Calculated properties

## alpha-GaN, Rh in an interstitial position (Rh_i), charge 0, spin 1/2, about C1 symmetry, nucleus: Ga with 4 N at 1.91 to 2.04 Å and 1 Rh at 2.50 Å, 2.5 Å from the atom with the most spin
DFT-HSE06 results
remark: the isotropic part lacks core polarization
gallium-69 contact hyperfine constant: -46.0 MHz
dipolar hyperfine coupling T(⁶⁹Ga) (A∥ = A_iso + 2T): 4.14 MHz